Computed values

compound, space group, system, theory, remark, result
Zn4P6ON12, I-43m, O vacancy, DD-RSH-CAM, further charges may be stable, (0/2+) defect level above the top of the valence band 2.54 eV; (0/2+) defect level below the bottom of the conduction band 3.15 eV
type-II clathrate Ge, -, "substitutional Sb dopant, site 32e at 0.22 0.22 0.22, in the growth that favours it most", r²SCAN with HSE06 band edges, -, "E_f(q = +1, EF = E_VBM) -0.64 eV; E_f(q = 0, EF = E_VBM) 0.76 eV"
low-temperature Mn4Al11, -, molybdenum dissolved at low concentration, DFT-r2SCAN, it replaces Mn; with a chemical potential of -0.59 eV for the replaced atom, solution energy relative to the elemental solute -0.76 eV
CuGaSeS, I212121, Fe on Cu's site, r²SCAN with HSE06 band edges, -, number of unpaired electrons in the +1 charge state 4; number of unpaired electrons in the 0 charge state 3